Crystal; Space group; Theory; Remark; ΔH_f [eV/atom]
Ba2SrRuS6; R-3, no. 148; MACE-MPA-0 (machine-learned potential); not the ground state; -1.1
Ca4BiS2Br; I4/mmm, no. 139; MACE-MPA-0 (machine-learned potential); -; -1.7
PdGa2; I4/mcm; mBEEF; doubtful: it includes the strain energy of another functional's geometry; -0.5
RbK4AuAs2; R-3m; r2SCAN+D3(BJ); doubtful: it includes the strain energy of another functional's geometry; -0.6
Mg2Pt5Cu; I4/mmm, no. 139; PET-OMAD-S (machine-learned potential); -; -0.5
Pt6AuAs; Fm-3m, no. 225; PBEsol; -; 0.0
BeCd2Zn2Te5; Imm2; PET-MAD-S 1.6 (machine-learned potential); -; -0.5
InSbS; P2_1/m, no. 11; vdW-DF2; -; -0.4
Hg3S2Te; P6_3mc, no. 186; PBEsol; -; -0.1
InAl3As2Sb2; R3m, no. 160; r2SCAN+rVV10; doubtful: it includes the strain energy of another functional's geometry; -0.3
SnPt2Se6; C2/m; rVV10; -; -0.3
SrSbO2Cl; Cmcm, no. 63; PBEsol; -; -2.2
LiGaO2; I-42d, no. 122; PBEsol; -; -2.1
TaAu; Cmme, no. 67; WC; -; -0.1
TiW2Ru; Immm; PET-MAD-S 1.6 (machine-learned potential); -; -0.2
CaMg2S3; P-3m1, no. 164; PBEsol+D3(BJ); -; -1.9
tetragonal Heusler Rh2FeSb; -; SevenNet-l3i5 (machine-learned potential); -; -0.3
Al4N2PAs; I-42m, no. 121; r2SCAN+SOC; -; -0.8
Nb2AsP; Imm2, no. 44; SevenNet-0 (machine-learned potential); -; -0.8
Ca2Ga2Al2Se3S5; P1, no. 1; r²SCAN; -; -1.4
Na2ZnGeSeS3; Cm, no. 8; LDA; doubtful: it includes the strain energy of another functional's geometry; -0.8
IrRh2Al3; P4/mmm; MS-PBEl; -; -1.1
ZrAu2Al; Fm-3m, no. 225; HSE06; doubtful: it includes the strain energy of another functional's geometry; -0.6
SrPbV2O8; P-3, no. 147; rSCAN; doubtful: it includes the strain energy of another functional's geometry; -2.4